DFT results

Formula; Space group; System; Functional; Result
hcp Zn (10-10) surface; P6_3/mmc; 6.9 Å thick film; DFT-PBE; "average distance from each atom to its closest neighbor 2.656 Å; film thickness measured between the outermost atomic centers 4.948 Å; minimum nearest-neighbour distance 2.656 Å"
CaCd2C3N6; C2/m; -; rev-vdW-DF2; atomic volume 14 A^3/atom